Crystal & Symmetry & Case & Method & Remark & Average lateral strain [%] \\
\hline
tetragonal ordered Sc₀.₅In₀.₅N & P4/mmm & -0.75% uniaxial strain along [001] & DFT (PBEsol) & - & 0.211 \\
tetragonal Zn₃SeTe₂ & I4̄m2 & +1.2% uniaxial strain along [001] & DFT (PBEsol) & - & -0.425 \\
tetragonal Cu₂Mn₂AsSb & P4mm & +2.4% uniaxial strain along [001] & DFT (PBEsol) & not the ground state & -1.257 \\
tetragonal hafnium nitride (Hf₄N₃) & I4/mmm & +1.5% uniaxial strain along [001] & DFT (PBEsol) & - & -0.324 \\
WMo2N3 & P-6m2 & -1% uniaxial strain along [0001] & DFT (PBEsol) & - & 0.296 \\
trigonal In₃AlP₃As & P3m1 & +1.5% uniaxial strain along [0001] & DFT (r2SCAN) & - & -0.312 \\
trigonal Ti₂VCN₂ & P3̄m1 & -0.8% uniaxial strain along [0001] & DFT (PBE) & doubtful & 0.198 \\
rhombohedral ordered In₀.₂Al₀.₈P & R3m & -1% uniaxial strain along [0001] & DFT (PBE) & - & 0.214 \\